Simulation summary

| Compound | Symmetry | Case | Method | Closest molybdenum–tellurium distance, charge state -1 [Å] | Mo dopant offset from the lattice site at q = -1 [Å] |
|---|---|---|---|---|---|
| cubic ordered Mg0.75Cd0.25Te | P-43m, #215 | molybdenum on the magnesium site (Mo_Mg), atomically ordered alloy | DD-RSH-CAM | 2.87 | 0.01 |